monoclinic ScInAl4N6 (Cm), (001) in-plane biaxial strain of -1.5% | PBE | electron effective mass m*: 0.32 m_e